Simulation summary

Ga-Zn-O in the amorphous phase (Ga:Zn at. ratio 1:2), O atom (bonded to 1 Ga and 3 Zn; 3.80 Å from the defect) (the lower in shift of 2 such) at interstitial H (charge +1; as a hydroxyl; nearest metals Ga at 2.4 Å, Zn at 2.5 Å, Zn at 2.5 Å, Zn at 2.6 Å and Zn at 2.8 Å) | DFT-r2SCAN (remark: not checked against measurements; a learned potential made the glass; includes a lasting rearrangement of the glass; without the cell's charged background, about 0.2 eV higher per unit of positive charge; with the core hole its sign may differ) | initial-state O 1s binding-energy shift (relative to its element's mean in the defect-free film): 0.64 eV | initial-state O 1s binding-energy shift (relative to the same atom without the defect): 0.14 eV
the gas-phase dissociative electron attachment e⁻ + Hmmp → (CH3)2COH⁻ + CH2OMe, parent molecule: 1-methoxy-2-methyl-2-propanol | r²SCAN-D4//ωB97X-D3(BJ) (remark: not checked against measurements) | thermochemical threshold energy at 0 K: 3.31 eV
zinc-blende gallium phosphide (F-43m, cubic), W dopant on a Ga site (WGa), lowest formation energy configuration for each q | DFT-r2SCAN (remark: not checked against measurements) | transition level above valence band (0/-1): 1.20 eV | pressure coefficient of the transition level's height above the valence band (0/-1): -8 meV/GPa | pressure coefficient of the transition level's depth below the conduction band (0/-1): -11 meV/GPa
amorphous InGaZnO4 surface with 6.9 OH groups per nm², band of the O-H stretch of OH bonded to two Zn (the lower in wavenumber of 2 such; one mode per cell), supercell cross-section 1.2 nm² | rev-vdW-DF2 (remark: one small patch, and a learned potential made the glass) | mean length of the stretching bonds: 0.983 Å
a Si dangling bond (backed by three N) near the interface of SiO2 on Si3N4, 6.8 Å into the amorphous Si3N4 from interface 1 | TASK (remark: one site in one model; a nearby site is lower; a lower state of another sort isn't counted; the same calculation in HSE06 missed its lab check) | effective correlation energy U (charge 0): -0.15 eV
the gas-phase ion-pair formation e⁻ + Hf(OH)4 → Hf(OH)3⁺ + OH⁻ + e⁻ | PBE0-D3(BJ)//ωB97X-D3(BJ) (remark: not checked against measurements) | thermochemical threshold energy at 0 K: 10.31 eV
ruthenium interstitial in amorphous HfSiO4, defect charge +3, EF at mid-gap, mean over cells (lowest-energy site in each) | DD-PBE0 on r²SCAN geometries (remark: not checked against measurements; a learned potential made the glass) | solution energy (against a free Ru atom): -2.31 eV
interface joining the (111) face of fcc copper to the (110) face of Os2Al3-type Ru2Al3, stack order bottom → top, 12:2 coincidence-lattice match, strained by at most 2.6%, twist angle 11° between consecutive crystals' close-packed rows | DFT-r2SCAN (remark: an idealized interface) | interlayer spacing (between the lower Cu and the upper Ru2Al3): 2.23 Å | shortest Cu-Al distance (between the lower Cu and the upper Ru2Al3): 2.43 Å | shortest Cu-Ru distance (between the lower Cu and the upper Ru2Al3): 2.45 Å
a 4-atom Co cluster on monolayer 1T-HfS2, unreacted with the surface | r²SCAN+rVV10 (remark: this method missed its lab check; the flat form isn't level) | energy of the heaped or upright form less the flat-lying form: 1.11 eV
pristine InP(110), reaction As (adatom) + P (top layer) → As (top layer) + P (adatom) (incorporation of an adatom), slab area 1.47 nm² per cell | rev-vdW-DF2//r²SCAN+rVV10 (remark: not checked against measurements) | incorporation energy (negative if favourable): 0.04 eV
As_2O≡Ga• centre near the interface of Al2O3 on cation-terminated In0.5Ga0.5As(001), 0.5 Å into the In0.5Ga0.5As from interface 2, the lower cation-terminated (001) face of In0.5Ga0.5As against Al2O3, total charge 0, reaction: Ga-H + H2O → Ga-OH + H2 | r²SCAN+rVV10 + transition-state theory with a kT/h prefactor (remark: one path at one site in one model; an end point may not be fully relaxed; more than one step, with one saddle converged; the path dips below its end; the products have a lower arrangement; not checked against measurements) | log10 of the zero-point-corrected reverse rate per second (at 125 °C): 6.4 | log10 of the zero-point-corrected reverse rate per second (at 400 °C): 9.3
ThCr2Si2-type SrPd2Sb2 | DFT-r2SCAN | lattice constant a: 4.649 Å | lattice constant c: 11.006 Å [measured: a = 4.588, c = 10.737 Å (high-temperature form, ThCr2Si2 type)]
isolated neutral F–Ar diatomic system, zero of energy at infinitely separated atoms, lowest electronic state obtained | scalar-relativistic LDA (remark: not checked against measurements) | interaction energy (0.1 Å apart): 11907.9 eV | interaction energy (0.125 Å apart): 8355.4 eV | interaction energy (0.15 Å apart): 6159.9 eV | interaction energy (0.2 Å apart): 3631.0 eV | interaction energy (0.25 Å apart): 2282.3 eV | interaction energy (0.3 Å apart): 1513.4 eV
bare β-Ga2O3(010), C atom (in C2H3O2; bonded to 3 H and C) of reacted acetic acid (split into C2H3O2 (on Ga) and H (on O)), coverage 0.73 per nm² | r²SCAN ΔSCF on r²SCAN+rVV10 geometries (remark: its lab check passed, but had no case like this; the surface is metastable, as it has a lower form; other products may be lower) | core-level C 1s binding energy (from the vacuum level of the adsorbate-free surface, calibrated to one measured line): 291.60 eV
gaseous SbH2(iPr), name: dihydrido(isopropyl)antimony | ωB97M-V//ωB97X-D3(BJ) | change in the cation's energy on relaxing from the neutral's geometry: -0.46 eV
In-Zn-O in the amorphous phase (In:Zn at. ratio 1:1), Zn atom (neighbours O at 1.90, 1.93, 1.94 and 2.05 Å; nearest metal Zn at 2.81 Å; 3.14 Å from the defect) at interstitial H (charge +1; as a hydroxyl; nearest metals Zn at 2.3 Å, Zn at 2.5 Å, In at 2.7 Å, Zn at 2.7 Å and In at 2.9 Å) | HSE06 on r²SCAN geometries (remark: such values missed their lab check; a learned potential made the glass; includes a lasting rearrangement of the glass) | quadrupole coupling C_Q of ⁶⁷Zn: 27.3 MHz | field-gradient asymmetry η: 0.61
gas-phase electron–SeS2 collision process yielding the SeS⁺ fragment ion, a neutral S atom and 2 free electrons | PBE0-D3(BJ)//ωB97X-D3(BJ) (remark: not checked against measurements) | thermochemical threshold energy at 0 K: 11.66 eV
alpha-quartz silica (P3_221, trigonal), defect pair of a B dopant on a Si site and an Al dopant on a Si site (BSi–AlSi), charge -1, spin 1/2, about C1 symmetry, nucleus: O with 1 Si at 1.57 Å and 1 Al at 1.70 Å, 2.84 Å from the atom with the most spin | r²SCAN on HSE06 geometries (remark: HSE06, which gave the structure, may spread the hole too far; in a test radical the isotropic part was over 25% off the all-electron value) | isotropic ¹⁷O hyperfine coupling a: -3.24 MHz | axial ¹⁷O hyperfine coupling b (A∥ = a + 2b): -6.79 MHz
aqueous conversion of [Bi(OH)(H2O)5]²⁺ (pentagonal pyramidal, singlet) to [Bi(OH)(H2O)4]²⁺ (square pyramidal, singlet), H₂O(l) used to balance the equation | PBE0-D3(BJ)/SMD//B3LYP-D4 with no outer waters (remark: not checked against measurements) | standard Gibbs energy change at 25 °C: 2.1 kJ/mol
dissociation of adsorbed O2 into 2 O adatoms on the Al-terminated RuAl(100) surface | optB88-vdW//rev-vdW-DF2 (remark: not checked against measurements) | reaction energy (each species adsorbed separately): -3.77 eV
HZO (HfZrO4) (Pc, monoclinic), La dopant on a Hf site (LaHf), polar orthorhombic phase, Hf and Zr in alternate (001) planes, charge -1, atom: Zr with 7 O at 2.02 to 2.35 Å, 3.7 Å from the defect | DFT-r2SCAN | Bader charge of Zr (ground state): 2.65 e | change in the Bader charge of Zr (from the perfect crystal): -0.02 e
a-Si3N4 with 4.3 NH2/nm² and 4.3 NH/nm², N atom (bonded to 2 C and Hf; one of 3 alike) of intact adsorbed Hf(NMe2)4, surface concentration Γ = 0.86 nm⁻² | HSE06 ΔSCF on r²SCAN+rVV10 geometries (remark: not checked against measurements; one small patch, and a learned potential made the glass; the surface is metastable, as it has a lower form; a bond of the surface opens) | core-level N 1s binding-energy shift (relative to N bonded to 2 C and Hf in gaseous Hf(NMe2)4): -0.73 eV
Si(110), with one H on each top Si atom, after replacing 4.8 H per nm² by Br, 1.25 nm² cell | r²SCAN+rVV10 | mean Bader charge before the modification (surface Si bonded to 1 Br of the added atoms): 0.67 e | mean Bader charge after the modification (surface Si bonded to 1 Br of the added atoms): 0.46 e | mean length of the intact back bonds to Si before the modification (surface Si bonded to 1 Br of the added atoms): 2.346 Å | mean length of the intact back bonds to Si after the modification (surface Si bonded to 1 Br of the added atoms): 2.337 Å
(111) surface of iridium with 25% of its fcc hollows occupied by oxygen in a 2×2 superstructure, F atom (bonded to Ir of the surface; one of 2 alike) of reacted F2 (split into 2 × F (on Ir)), surface concentration Γ = 0.98 nm⁻² | r²SCAN on r²SCAN+rVV10 geometries (remark: other products may be lower) | Bader charge of F (ground state): -0.56 e | Bader charge of F (with the core hole, counting its charge): 0.02 e | adsorbate's gain of Bader electrons with the core hole (which overstates the charge transfer): 0.43